DFT results

cubic Y2O3 (space group Ia-3), pair made of Al incorporated on the Y sublattice and N incorporated on the O sublattice, charge +2, spin 1/2, on the Y site with 6 O at a mean 2.28 Å, about C1 symmetry, nucleus: O with 3 Y at 2.18 to 2.20 Å, 2.99 Å from the atom with the most spin; r2SCAN on HSE06 geometries; e²qQ/h for ¹⁷O 1.06 MHz; spin-up minus spin-down electron count in the atom's Voronoi cell 0.024 electrons